Computed values

Nb2S (space group C2/m) | r²SCAN+rVV10 | crystal density 6.90 g/cm3 | energy above the lowest-energy combination of other phases 23 meV per atom | energy of cohesion 6.34 eV/atom | electronic DOS g(EF) 0.55 per eV per atom
ZrSi2O6 (space group C2/c) | r²SCAN | crystal density 3.50 g/cm3 | energy above the lowest-energy combination of other phases 58 meV per atom | energy of cohesion 6.79 eV/atom
TiSnO4 (space group Cmmm) | r²SCAN+rVV10 | crystal density 5.70 g/cm3 | energy above the lowest-energy combination of other phases 23 meV per atom | energy of cohesion 5.91 eV/atom
SrIrGa3 (space group Cmcm) | r²SCAN | crystal density 8.11 g/cm3 | energy above the lowest-energy combination of other phases 21 meV per atom | energy of cohesion 4.07 eV/atom | electronic DOS g(EF) 0.44 per eV per atom
BiNiO3 (space group P-1) | r²SCAN+U | crystal density 8.87 g/cm3 | energy above the lowest-energy combination of other phases 26 meV per atom
LuWN3 (space group R3c) | r²SCAN | crystal density 11.02 g/cm3 | energy above the lowest-energy combination of other phases 49 meV per atom | energy of cohesion 6.47 eV/atom
CuZn2GaS4 (space group I-42m) | r²SCAN | crystal density 4.27 g/cm3 | energy above the lowest-energy combination of other phases 3 meV per atom | energy of cohesion 3.52 eV/atom
LiMn(CO3)2 (space group P-1) | r²SCAN+U | crystal density 3.25 g/cm3 | energy above the lowest-energy combination of other phases -18 meV per atom
ZrNCl (space group R-3m) | r²SCAN+rVV10 | crystal density 4.50 g/cm3 | energy above the lowest-energy combination of other phases -194 meV per atom | energy of cohesion 6.22 eV/atom
scandium metaphosphate (ScP3O9) (space group P-1) | r²SCAN | crystal density 2.38 g/cm3 | energy above the lowest-energy combination of other phases 9 meV per atom | energy of cohesion 5.73 eV/atom; vs measured: ScP3O9 (I-43d): density 2.53 g/cm³ (calculated from X-ray cell)
NbFeAl (space group Amm2) | r²SCAN | crystal density 6.71 g/cm3 | energy above the lowest-energy combination of other phases 3 meV per atom | energy of cohesion 5.20 eV/atom | electronic DOS g(EF) 0.57 per eV per atom
Ga3AlN4 (space group Cm) | r²SCAN | crystal density 5.43 g/cm3 | energy above the lowest-energy combination of other phases 5 meV per atom | energy of cohesion 4.78 eV/atom